{"compound": "Zn4Y3Sr", "space_group": "P4/mmm", "system": "Zr(Sr) center, 1 in every 4 substituted", "method": "WC", "density of states within about 0.4 eV of the Fermi level [states/eV per atom]": 0.829}
{"compound": "V2Ti5C3", "space_group": "R-3m", "system": "O(C) center (site 1 of 2), 1 in every 12 substituted", "method": "HSE06 hybrid DFT", "remark": "doubtful: the cells may differ in a second way, such as a distortion that only some of them made, so their differences needn't come from the stated change", "density of states within about 0.4 eV of the Fermi level [states/eV per atom]": 0.508}
{"compound": "CuCo2O4", "space_group": "Fd-3m", "system": "neutral F interstitial, 28-atom cell", "method": "HSE06 hybrid DFT", "density of states within about 0.4 eV of the Fermi level [states/eV per atom]": 0.000, "net spin moment of the cell [μB]": 5, "largest spin moment on one atom [μB]": 1.008}
{"compound": "SnIn2Au4Sb", "space_group": "I4/mmm", "system": "Ga(Sn) center, 1 in every 4 substituted", "method": "HSE06 hybrid DFT", "remark": "doubtful", "density of states within about 0.4 eV of the Fermi level [states/eV per atom]": 0.326}
{"compound": "γ-AlTi", "system": "Mg(Al) center, doped with 25% magnesium", "method": "WC", "density of states within about 0.4 eV of the Fermi level [states/eV per atom]": 0.971}
{"compound": "MoZrCN", "space_group": "P3", "system": "neutral Mo(Zr) center (3-fold site), calculated in a cell of 36 atoms", "method": "MS1", "density of states within about 0.4 eV of the Fermi level [states/eV per atom]": 0.382}
{"compound": "Al4NiY2Si2", "space_group": "I4/mmm", "system": "neutral Ni(Si) center, calculated in a cell of 36 atoms", "method": "vdW-DF-C09", "density of states within about 0.4 eV of the Fermi level [states/eV per atom]": 0.363}
{"compound": "TaYGe", "space_group": "P4/nmm", "system": "In(Ge) center, 1 in every 8 substituted", "method": "HSE06 hybrid DFT", "density of states within about 0.4 eV of the Fermi level [states/eV per atom]": 0.600}